DFT results

According to LDA, monoclinic GaInN₆Sc₄ (P2/m, No. 10) has a theoretical smallest direct gap of 0.952 eV.
At the PBEsol+SOC level, chalcopyrite BeP₂Sn shows a theoretical smallest direct gap of 0.990 eV.